Computed values

Task: estimate the r²SCAN result for ordered YGa1.5Al1.5 in R-3m, No. 166.
Answer: spectral width of the hyperbolic regime 0.00 eV and average interband ε₂ between 800 and 2500 nm 58

Task: estimate the r²SCAN result for Ni8HfY3 in R3m, No. 160.
Answer: spectral width of the hyperbolic regime 0.00 eV and average interband ε₂ between 800 and 2500 nm 53

Q: What does r²SCAN give for Sn2Pd2Ba in C2/m, No. 12?
A: The spectral width of the hyperbolic regime is 0.00 eV and the average interband ε₂ between 800 and 2500 nm is 23.

Q: What does r²SCAN give for HfTi5N4 in C2/m?
A: The spectral width of the hyperbolic regime is 0.00 eV and the average interband ε₂ between 800 and 2500 nm is 35.